Crystal & Symmetry & Functional & Heat of formation [eV per atom] & observed \\
\hline
Hf2Au & I4/mmm & r²SCAN & -0.5 & - \\
orthorhombic Ga$_2$TiO$_5$ (gallium titanium oxide) & Cmcm & r²SCAN & -2.5 & - \\
rhombohedral MoPd$_4$ intermetallic & R$\bar{3}$m & optB86b-vdW & 0.0 & - \\
antifluorite K$_2$S & - & r2SCAN+rVV10 & -1.3 & formation enthalpy = -88 kcal/mol (298 K) \\
tetragonal ZnIn$_2$SnP$_4$ (zinc indium tin phosphide) & I$\bar{4}$ & r²SCAN & -0.3 & - \\
Na3Sb & P63/mmc & HSE06+D3 & -0.5 & formation enthalpy = -219.5 kJ/mol (298 K) \\
orthorhombic Hg$_2$CdTe$_3$ (mercury cadmium telluride) & Imm2 & r2SCAN+rVV10 & -0.3 & - \\
Pr4SnTe3 & I4/mmm & r²SCAN & -1.6 & - \\
hexagonal SrIn$_2$ intermetallic & P6$_3$/mmc & r²SCAN & -0.6 & - \\
orthorhombic MgCdS$_2$ (magnesium cadmium sulfide) & Pmn2$_1$ & r2SCAN+rVV10 & -1.2 & - \\
monoclinic AlGe (aluminum germanide) & P2$_1$/c & r²SCAN & 0.0 & - \\
tetragonal Ba$_2$MoO$_4$ (barium molybdenum oxide) & I4/mmm & r²SCAN & -2.7 & - \\
tetragonal Mn$_6$Ga$_2$C (manganese gallium carbide) & P4/mmm & r²SCAN & -0.2 & - \\
tetragonal ZrGeSb & P4/nmm & r2SCAN+rVV10 & -0.7 & - \\
2H-CuAlO$_2$ & P6$_3$/mmc & r2SCANh & -2.3 & - \\
YInTe2 & R-3m & r²SCAN & -1.2 & - \\
cubic Ti$_3$SnO (titanium tin oxide) & Pm$\bar{3}$m & r2SCAN+rVV10 & -1.3 & - \\
tetragonal Th$_5$SbTe$_4$ & P4/mmm & r2SCAN+rVV10 & -1.2 & - \\
tetragonal BeSnSb$_2$ (beryllium tin antimonide) & I$\bar{4}$2d & r2SCAN+rVV10 & 0.0 & - \\
orthorhombic CdTiO$_3$ (cadmium titanium oxide) & Pna2$_1$ & HSE & -2.4 & CdTiO3 (hexagonal, R-3): formation enthalpy = -1186.6 kJ/mol (298 K) \\
1T-TiTe$_2$ & - & optB86b-vdW & -0.7 & formation enthalpy = -0.736 eV/atom \\
orthorhombic PdSe$_2$ & Pbca & r²SCAN & -0.3 & - \\
tetragonal Zn$_2$SiS$_4$ & I$\bar{4}$ & B3LYP & -0.9 & - \\
tetragonal CuBe$_2$GaSe$_4$ (copper beryllium gallium selenide) & I$\bar{4}$2m & r²SCAN & -0.7 & - \\